Calculated properties

At the r2SCAN meta-GGA level, interstitial He in TiIrO4 (Cmmm) shows a binding energy of a single interstitial He atom of -1.78 eV, a ΔV on adding one He atom of 1.8 Å³ and a change in total cell magnetisation on addition of one helium atom of 1.41 μ_B. At the r2SCAN meta-GGA level, the (210) surface of MgAlSi (Pnma) (remark: on (210), N next to Al and Mg, H to Si) shows a r²SCAN co-adsorption energy of adjacent NH3 fragments of -0.98 eV. According to BEEF-vdW, on RPBE's structures, the (01-12) surface of CdNi4O8 (R-3m) has a BEEF-vdW hydrogen adsorption energy E_ads of -1.92 eV, a BEEF-vdW oxygen adsorption energy E_ads of 2.20 eV and a BEEF-vdW adsorption energy of H relative to that of O of -4.12 eV. At the r2SCAN meta-GGA level, Ca6O17P4Sr (R-3m) shows a bulk modulus of 99 GPa. At the r2SCAN+rVV10 level, S6Sb3Y (P21/m) shows a crystallographic density Dx of 4.55 g/cm³, an energy relative to competing phases of 46 meV atom⁻¹ and a cohesive energy of 3.90 eV/atom. At the HSE06, as a correction to r2SCAN+rVV10 level, Mg3O6Te(11-20) (R-3) (remark: about 0.6 eV more on a face of like energy) shows a HSE06 ionization potential of 6.89 eV and an electron affinity (EA) from the HSE06 hybrid functional of 1.66 eV. At the r2SCAN meta-GGA level, Sc3Si5 (P-62m) shows a shear modulus μ of 78 GPa and a Young's modulus of 187 GPa. According to HSE06 hybrid DFT, CuPdS2 (Pmna) has a computed band gap of 0.00 eV. According to r2SCAN meta-GGA, AuTa2 (P42/mnm) has a formation enthalpy of -0.08 eV/atom. According to r2SCAN meta-GGA, CaHf4N6 (Cmcm) has a total magnetic moment per atom of 0.00 μ_B/atom. At the RPBE level, GePt3(101) (I4/mcm) shows a RPBE adsorption energy of C of 2.78 eV. At the r2SCAN, against HSE06's band edges level, interstitial Mn in Al2AsP (P-4m2) shows an energy separation between the deepest defect level and the nearest band edge of 0.82 eV. According to r2SCAN+rVV10, NaPb2Se3 (Immm) has a computed band gap of 0.00 eV. At the r2SCAN meta-GGA level, a dilute Cu solute in Zr5TiN6 (C2/m) shows a Cu solution energy E_sol of 0.92 eV, a ΔH_sol(Cu) at saturation of 0.92 eV, a ΔV per Cu atom of 2.2 Å³ and a change in heat of solution ΔH_sol on going from the elemental reference to saturation of 0.00 eV. According to r2SCAN meta-GGA, CrPt2 (P4/mmm) has a total magnetic moment per atom of 0.00 μ_B/atom. At the r2SCAN meta-GGA level, B4Co2Nb(010) (Immm) (slab: large) shows an adsorption energy E_ads of F at the r2SCAN level of -2.186 eV. According to r2SCAN+rVV10, Tm5IrSb2 (Pbam) (remark: 4f levels left out) has a computed band gap of 0.00 eV. According to r2SCAN meta-GGA, Ga3IrMg2 (P63/mmc) has a crystallographic density Dx of 7.63 g/cm³, an energy relative to competing phases of 14 meV atom⁻¹, a cohesive energy of 3.58 eV/atom and a DOS at the Fermi level of 0.33 per eV per atom. At the r2SCAN meta-GGA level, As12Be8P4Sn7Ti(120) (P1) (remark: may be polar) shows an E_surf of 0.94 J m-2. According to r2SCAN+D3, Te5Ti (Cmcm) has a ⟨γ⟩_Wulff of 0.29 J m-2, a fractional area of the dominant set of symmetry-equivalent faces on the Wulff polyhedron of 41 %, an ECS flatness of 2.07, an elongation of the equilibrium crystal shape of 1.28, a Wadell sphericity of the Wulff polyhedron of 0.83 and a formation energy of a 5 nm nanoparticle of -0.317 eV/atom. At the r2SCAN meta-GGA level, In8Sc7Se16Y(100) (C2/m) shows an E_surf of 0.36 J m-2. At the r2SCAN meta-GGA level, the (111) surface of Nb3V (Fm-3m) shows a work function φ of 3.71 eV. According to r2SCANh, BiCoZr (F-43m) has a volume of 19.5 Å3/atom. Measurements on TaTe2 (C2/m) find a density of 9.4 g/cm³. According to r2SCAN+rVV10, 2H-TaTe2 (P63/mmc) has a crystallographic density Dx of 8.75 g/cm³, an energy relative to competing phases of 26 meV atom⁻¹ and a DOS at the Fermi level of 0.46 per eV per atom. At the r2SCAN+rVV10 level, AlBiTeZn (R3m) shows a volume of 30.0 Å3/atom. According to HSE06 hybrid DFT, Li2ZnSiTe4 (I-42m) has a computed Eg^dir of 1.82 eV and a bandgap calculated with spin–orbit coupling (SOC) of 1.56 eV. At the GW (G0W0 from r2SCAN) level, rhombohedral MoS2 (start: r²SCAN) shows a computed band gap of 1.15 eV. According to HSE06 hybrid DFT, Zr3V(P2O7)4 (P1) has a computed Eg^dir of 2.93 eV. According to HSE06 hybrid DFT, O3TiV (R3c) has a formation enthalpy of -2.96 eV/atom. At the r2SCAN meta-GGA level, YNi6Si4 (P-6m2) shows a bulk modulus of 186 GPa. According to r2SCAN+rVV10, Cu2HgSiTe4 (I-4) has a volume of 27.6 Å3/atom. At the r2SCAN+U level, ZnNiO2 (R-3m) shows a formation enthalpy of -1.41 eV/atom.